First-principles data

formula, system, functional, remark, ¹⁷O QCC (C_Q) [MHz], EFG asymmetry parameter η
amorphous InGaZnO4 of low density (4.75 g/cm³), "O atom (of a hydroxyl; neighbours Ga at 1.98 Å (which has 4 O), In at 2.32 Å (5 O); H at 0.962 Å; 0.96 Å from the defect) at interstitial H (charge -1; as a hydroxyl; nearest metals Ga at 2.6 Å, In at 2.9 Å, In at 3.0 Å, Ga at 3.8 Å and Zn at 3.8 Å)", HSE06 on r2SCAN geometries, "such values missed their lab check; a learned potential made the glass; metals trap two of the electrons, and in HSE06 such forms are almost never as stable as charge +1", -7.87, 0.53